First-principles data

When Pt2CoAl2 (I4/mmm) (on the lattice of Ru2CoAl2) is calculated with r2SCAN meta-GGA, the average DOS within approximately ±0.2 eV of the Fermi level is 0.506 states/eV per atom, the spin polarisation near the Fermi level is -45.21 % and the largest local magnetic moment (spin contribution) is 1.967 Bohr magnetons.
We ran MACE-MPA-0 (machine-learned potential) on Ge4 Mo1 W1 (Cmmm) (at p = 8 GPa) and found that its cell volume per atom is 14.9 Å^3/atom.
We ran r2SCAN meta-GGA on N4 Sn1 Ti1 V1 (Cmc2_1) and found that its cell volume per atom is 10.2 Å^3/atom.
When Ge1 Hg1 Li2 S2 Se2 (Fmm2) ((001) biaxial strain, ε = -2%) is calculated with DFT (PBEsol) (remark: doubtful), the mh* (harmonic average over directions) is 0.957 m₀.
We ran DFT (PBEsol) on Pd2SSe (P-4m2) and found that its lowest Γ-point phonon frequency excluding acoustic modes (imaginary reported as negative) is 98.55 cm-1.
When YHfTaO6 (P-31c) is calculated with vdW-DF-cx, the cell volume per atom is 13.1 Å^3/atom.
We ran WC on As1 Cu3 S4 (Pc) (remark: doubtful: it includes the strain energy of another functional's geometry) and found that its energy relative to the ordered I-42m structure is 45.64 meV atom⁻¹.
We ran r2SCAN meta-GGA on indium monosulfide (Pnnm) (uniaxially strained by -1.5% along [100]) and found that its mh* (harmonic average over directions) is 0.513 m₀, its strain energy per atom is 0.273 meV atom⁻¹ and its applied uniaxial stress (σ > 0 for tension) is -0.189 GPa.